{"compound": "tetragonal CuPd2CaAs", "space_group": "#129", "method": "r²SCAN", "G-modulus [GPa]": 33.0, "elastic modulus [GPa]": 89.4, "lateral contraction ratio ν": 0.35, "theoretical density [g cm⁻³]": 7.29, "hydrostatic bulk modulus [GPa]": 96.8, "universal anisotropy index A^U": 0.71}
{"compound": "BaCa3Ni", "space_group": "Pmn21", "method": "r2SCAN+rVV10", "interband contribution to ε_2 at 0.5 eV": 66, "interband contribution to ε_2 at 0.75 eV": 48, "interband contribution to ε_2 at 1 eV": 30, "interband contribution to ε_2 at 1.25 eV": 23, "interband contribution to ε_2 at 1.5 eV": 15, "interband contribution to ε_2 at 2 eV": 9.9}
{"compound": "CoAu2Sn4", "space_group": "C2/m", "method": "r²SCAN", "G-modulus [GPa]": 33.0, "elastic modulus [GPa]": 87.1, "lateral contraction ratio ν": 0.32, "theoretical density [g cm⁻³]": 10.1, "hydrostatic bulk modulus [GPa]": 80.5, "universal anisotropy index A^U": 2.4}
{"compound": "C14H26CdN2O14S2", "space_group": "P-1", "method": "r2SCAN+rVV10", "electric field gradient V_zz at N [×10²¹ V/m²]": -9.18, "(V_xx − V_yy)/V_zz at the N site": 0.28, "modulus of the nitrogen nuclear quadrupole coupling e²Qq/h [MHz]": 4.54, "max. NQR freq. (N) [MHz]": 3.72, "electric field gradient V_zz at Cd [×10²¹ V/m²]": -3.31, "(V_xx − V_yy)/V_zz at the Cd site": 0.29}
{"compound": "hexagonal Sr2Ba3Sb3", "space_group": "#193", "method": "HSE", "theoretical band-gap energy [eV]": 0.48}
{"compound": "hexagonal AuYSi", "space_group": "#194", "method": "r²SCAN", "B_0 [GPa]": 107}
{"compound": "cubic IrCo2Fe", "space_group": "#225", "method": "r²SCAN", "reflectance at 450 nm [%]": 56, "reflectance at 550 nm [%]": 57, "reflectance at 633 nm [%]": 58, "reflectance at 650 nm [%]": 58}
{"compound": "tetragonal ZnCuBa2O4", "space_group": "#123", "method": "r2SCAN+U", "NN Zn–O separation [Å]": 1.75, "NN Cu–O separation [Å]": 1.95, "NN Ba–O separation [Å]": 2.71}
{"compound": "tetragonal Au2AgSc2", "space_group": "#127", "method": "r²SCAN", "NN Sc–Au separation [Å]": 2.75, "NN Ag–Au separation [Å]": 2.97}
{"compound": "orthorhombic EuTeO3Cl", "space_group": "#62", "method": "r²SCAN", "magnitude of the Eu spin magnetic moment with spin-orbit coupling [Bohr magnetons]": 5.90, "net spin magnetic moment including spin–orbit interaction [μB per formula unit]": 5.98}
{"compound": "ScHfNiPt", "space_group": "F-43m", "method": "r²SCAN", "avg. Bader charge (Sc) [e]": 1.61, "avg. Bader charge (Hf) [e]": 1.64, "avg. Bader charge (Ni) [e]": -1.06, "avg. Bader charge (Pt) [e]": -2.19}
{"compound": "tetragonal AuAgMg2", "space_group": "#123", "method": "r²SCAN", "hyperbolic bandwidth [eV]": 0.00, "⟨ε_2^inter⟩ (800–2500 nm)": 29}
{"compound": "CsCl-type ZnTm", "method": "r²SCAN", "avg. Bader charge (Tm) [e]": 1.38, "avg. Bader charge (Zn) [e]": -1.38}
{"compound": "monoclinic GaBa2SiP", "space_group": "#11", "method": "r2SCAN+rVV10", "average volume per atom [A^3/atom]": 31.7}
{"compound": "monoclinic HfNp2Tl2S6", "space_group": "#12", "method": "r2SCAN+rVV10", "Bader volume averaged over Tl sites [Å3]": 31.3, "Bader volume averaged over Np sites [Å3]": 20.7, "Bader volume averaged over Hf sites [Å3]": 12.6, "Bader volume averaged over S sites [Å3]": 29.7}
{"compound": "YCu6Ga6", "space_group": "Immm", "method": "r²SCAN", "interband contribution to ε_2 at 3 eV": 17, "interband contribution to ε_2 at 5 eV": 7.6}
{"compound": "tetragonal Sn4Ni3MgSr2", "space_group": "#115", "method": "r²SCAN", "spectral position of the reflectivity minimum [nm]": 450, "reflectance at the dip [%]": 34}
{"compound": "La4Ni2Cu5", "space_group": "P2/m", "method": "r²SCAN", "reflectance at 450 nm [%]": 51, "reflectance at 550 nm [%]": 56, "reflectance at 633 nm [%]": 58, "reflectance at 650 nm [%]": 58}
{"compound": "triclinic SrMoO6Se", "space_group": "#2", "method": "r²SCAN", "CBM effective mass [m0]": 2.40}
{"compound": "orthorhombic Al3Au2IrZrHf2", "space_group": "#38", "method": "r²SCAN", "E_form [eV/atom]": -0.83}
{"compound": "tetragonal Rh2YEuB2N2", "space_group": "#99", "method": "r²SCAN", "interband contribution to ε_2 at 0.5 eV": 32, "interband contribution to ε_2 at 0.75 eV": 22, "interband contribution to ε_2 at 1 eV": 14, "interband contribution to ε_2 at 1.25 eV": 13, "interband contribution to ε_2 at 1.5 eV": 15, "interband contribution to ε_2 at 2 eV": 11}
{"compound": "tetragonal MnNaCs2F6", "space_group": "#139", "method": "r2SCAN+U", "modulus of the sodium nuclear quadrupole coupling e²Qq/h [MHz]": 2.97, "max. NQR freq. (Na) [MHz]": 1.49, "electric field gradient V_zz at Mn [×10²¹ V/m²]": -8.26, "(V_xx − V_yy)/V_zz at the Mn site": 0.00, "modulus of the manganese nuclear quadrupole coupling e²Qq/h [MHz]": 65.9, "max. NQR freq. (Mn) [MHz]": 19.8}
{"compound": "rhombohedral AmBi6O12", "space_group": "#148", "method": "r²SCAN", "basal-plane hole effective mass [m0]": 2.1, "m*_h,∥c [m0]": 3.2}
{"compound": "monoclinic Pd2Ca3As4", "space_group": "#12", "method": "r²SCAN", "colour parameter L*": 71, "a* value": -2, "CIELAB b* (+ yellow, − blue)": 2, "CIELAB chroma": 2}